First-principles data

Task: estimate the the study of adsorption in HSE06 (starting from r2SCAN's structures) result for a MoReSi16W6(001) slab (Pmma, orthorhombic).
Answer: adsorption energy of H by HSE06 -0.82 eV, adsorption energy of Cl by HSE06 -0.99 eV and adsorption energy of H less that of Cl by HSE06 0.17 eV

Task: estimate the DFT (r2SCAN) result for La2Ni3 (Cmce, orthorhombic).
Answer: formation energy -0.3 eV/atom

Task: estimate the DFT (r2SCAN) result for an Al3GaP4(11-20) slab (P3m1, trigonal).
Answer: ionization potential 5.9 eV

Task: estimate the r2SCAN+rVV10 result for GaIn3N4 (Cm, monoclinic).
Answer: bulk modulus 153 GPa